Calculated properties

Formula & Symmetry & Theory & Result \\
\hline
ZnAl2SiN4 & Imma, #74 & r²SCAN & ΔHf -1.22 eV/atom \\
CaCdVO3Te & P1, #1 & r²SCAN & volumetric mass density 4.45 g cm⁻³; signed distance to the hull of all other phases (positive above) 117 meV atom⁻¹; cohesive energy Ec 4.87 eV/atom \\